1. Ba2CuScO4 (space group P4/mmm): TASK computed difference between the minimum direct gap and the fundamental gap with the TASK functional 0.06 eV
2. Ca11(CN2)2N6 (space group P42/mnm): TASK computed difference between the minimum direct gap and the fundamental gap with the TASK functional 0.00 eV
3. La3Ga5SnO14 (space group P321): TASK computed difference between the minimum direct gap and the fundamental gap with the TASK functional 0.11 eV
4. Ca3Ga4O9 (space group Cmm2): TASK computed difference between the minimum direct gap and the fundamental gap with the TASK functional 0.00 eV
5. Ga2GeO4 (space group Ama2): TASK computed difference between the minimum direct gap and the fundamental gap with the TASK functional 0.07 eV
6. NaAgCd2F6 (space group Pmc2_1): TASK computed difference between the minimum direct gap and the fundamental gap with the TASK functional 0.09 eV
7. Sn2WO5 (space group P21/c): TASK computed difference between the minimum direct gap and the fundamental gap with the TASK functional 0.02 eV
8. MgZn2Se3 (space group Cc): TASK computed difference between the minimum direct gap and the fundamental gap with the TASK functional 0.00 eV
9. AgZnInSe3 (space group Cm): TASK computed difference between the minimum direct gap and the fundamental gap with the TASK functional 0.02 eV
10. wurtzite beryllium selenide: TASK computed difference between the minimum direct gap and the fundamental gap with the TASK functional 0.94 eV
11. Au8GeS6 (space group Pna2_1): TASK computed difference between the minimum direct gap and the fundamental gap with the TASK functional 0.06 eV
12. AuAlSeS (space group I2_12_12_1): TASK computed difference between the minimum direct gap and the fundamental gap with the TASK functional 0.31 eV
13. apatite-type Ba10(PO4)6S: TASK computed difference between the minimum direct gap and the fundamental gap with the TASK functional 0.00 eV
14. Sr3Sn2O7 (space group Cmcm): TASK computed difference between the minimum direct gap and the fundamental gap with the TASK functional 0.14 eV
15. Sr5W3O14 (space group Aea2): TASK computed difference between the minimum direct gap and the fundamental gap with the TASK functional 0.21 eV
16. BaSn2P2 (space group P4_2mc): TASK computed difference between the minimum direct gap and the fundamental gap with the TASK functional 0.18 eV
17. Rb(O2)3 (space group C2/c): TASK computed difference between the minimum direct gap and the fundamental gap with the TASK functional 0.00 eV
18. cubic zirconium oxysulfide: TASK computed difference between the minimum direct gap and the fundamental gap with the TASK functional 0.64 eV
19. BaCaMgP2 (space group P3m1): TASK computed difference between the minimum direct gap and the fundamental gap with the TASK functional 0.12 eV
20. Rb4TiO4 (space group P-1): TASK computed difference between the minimum direct gap and the fundamental gap with the TASK functional 0.09 eV
21. tin monoxide (SnO) (space group Cmce): TASK computed difference between the minimum direct gap and the fundamental gap with the TASK functional 0.45 eV
22. Na2PtO2 (space group Immm): TASK computed difference between the minimum direct gap and the fundamental gap with the TASK functional 0.40 eV
23. BaCuScS3 (space group Cmcm): TASK computed difference between the minimum direct gap and the fundamental gap with the TASK functional 0.15 eV
24. Zr3MoN6 (space group Cmc21): TASK computed difference between the minimum direct gap and the fundamental gap with the TASK functional 0.21 eV